Computed values

Cu3P2O8 (R3), Sb_P (site 2 of 2), 1 out of 4 by HSE06 (remark: not the ground state; doubtful) => calculated widest gap in the density of states around E_F 2.914 eV
ScBiSb2Se6, two-dimensional crystal by HSE06 => calculated widest gap in the density of states around E_F 1.365 eV, calculated occupied-unoccupied gap 1.365 eV
PbTe2 (Pa-3), neutral Pb vacancy, 24-atom cell by HSE06 => calculated widest gap in the density of states around E_F 0.631 eV, calculated occupied-unoccupied gap 0.000 eV
Rb2TaSCl5 (I4mm), As_S, 1 out of 4 by HSE06 (remark: doubtful) => calculated widest gap in the density of states around E_F 1.093 eV
AgCuHgSiS4 (I-4), Se substituting for S, 1 in 16 by HSE06 => calculated widest gap in the density of states around E_F 1.377 eV, calculated occupied-unoccupied gap 1.377 eV
Y2CSe (P63/mmc) by HISS => calculated widest gap in the density of states around E_F 0.832 eV, calculated occupied-unoccupied gap 0.832 eV
Al2S3, Zn substituting for Al (6-fold site) in a sheet, 1 in 8 by r2SCAN => calculated widest gap in the density of states around E_F 3.111 eV, calculated occupied-unoccupied gap 0.042 eV
In5GaP5Sb (Pmm2), neutral In vacancy (site 5 of 5), 24-atom cell by PBEsol => calculated widest gap in the density of states around E_F 0.200 eV, calculated occupied-unoccupied gap 0.000 eV
Bi4As2S3 (P-3m1), neutral S vacancy (3-fold site), 36-atom cell by HSE06+D3(BJ) => calculated widest gap in the density of states around E_F 0.428 eV, calculated occupied-unoccupied gap 0.290 eV
RbKMg2Bi2 (P4mm), Cs substituting for K, 1 in 4 by HSE06 => calculated widest gap in the density of states around E_F 0.879 eV, calculated occupied-unoccupied gap 0.879 eV
NaLiSiH6 (P312), neutral Na_Li, 72-atom supercell by HSE06 => calculated widest gap in the density of states around E_F 3.364 eV, calculated occupied-unoccupied gap 3.364 eV
Ag3NO3Se (R3c), Be_N, 1 out of 4 by HSE06 => calculated widest gap in the density of states around E_F 1.854 eV, calculated occupied-unoccupied gap 0.000 eV
indium aluminum arsenide (InAl2As3) (Pmn21), Ga_In, 1 out of 4 by HSE06 => calculated widest gap in the density of states around E_F 1.769 eV, calculated occupied-unoccupied gap 1.769 eV
PH4I (P4/nmm), Sn_P, 1 out of 8 by HSE06+D3(BJ) => calculated widest gap in the density of states around E_F 4.432 eV, calculated occupied-unoccupied gap 0.000 eV, net μ_spin per cell 1 μB, largest on-site spin moment 0.086 μB
magnesium cadmium zinc sulfide (MgCdZn6S8) (P-42m), Bi_Zn (site 1 of 3), 1 out of 12 by HSE06 (remark: doubtful: the run may have ended in a false, metastable or unconverged electronic or spin state) => calculated widest gap in the density of states around E_F 2.053 eV, calculated occupied-unoccupied gap 0.000 eV
Ga2SeS, neutral Se-on-Ga antisite (next to 1 Ga, 1 S and 2 Se) in a sheet, 32-atom cell by HSE06 (remark: doubtful) => calculated widest gap in the density of states around E_F 1.083 eV
magnesium cadmium zinc sulfide (Mg3Cd2Zn3S8) (Pm), neutral v_Zn (site 2 of 3), 32-atom supercell by HSE06 (remark: doubtful: the cell, or its vacuum, may be too small for this result) => calculated widest gap in the density of states around E_F 2.994 eV, calculated occupied-unoccupied gap 2.994 eV
rubidium mercury sulfide (Rb6HgS4) (P63mc), Br_S (8-fold site), 1 out of 16 by DD-RSH-CAM => calculated widest gap in the density of states around E_F 2.511 eV, largest on-site spin moment 0.033 μB
LiNbO3-type ZnGeO3 (R3c), Cu substituting for Zn, 1 in 8 by r2SCAN+D3(BJ)-ATM => calculated widest gap in the density of states around E_F 1.092 eV, calculated occupied-unoccupied gap 0.000 eV
Ga7AlSe6S2 (P3m1) by mBEEF => calculated widest gap in the density of states around E_F 1.594 eV, calculated occupied-unoccupied gap 1.594 eV
barium strontium calcium sulfide (Ba2SrCaS4) (P2/m) by HSEsol => calculated widest gap in the density of states around E_F 2.939 eV, calculated occupied-unoccupied gap 2.939 eV
Ta2O5 (Cmmm), neutral Ta interstitial, 28-atom cell by PBEsol => calculated widest gap in the density of states around E_F 1.933 eV, calculated occupied-unoccupied gap 0.000 eV [experiment: undoped Ta2O5 (phase not stated): band gap = 4.0 eV (approximate)]
RbH2OF (Pnma), Br substituting for F, 1 in 8 by vdW-DF3-opt1 => calculated widest gap in the density of states around E_F 4.747 eV, calculated occupied-unoccupied gap 4.747 eV
strontium zinc oxide (Sr2ZnO3) (Pnma) by vdW-DF3-opt1 => calculated widest gap in the density of states around E_F 2.629 eV, calculated occupied-unoccupied gap 2.629 eV